DFT results

Co3Pt12Zn [P4/mmm] by DFT (r2SCAN) => resistivity times mean free path along worst axis 9.28 ×10⁻¹⁶ Ω m², spin polarisation of current 23 %
BaLa3Ru [C2/m] by DFT (r2SCAN) => resistivity times mean free path along worst axis 36.4 ×10⁻¹⁶ Ω m²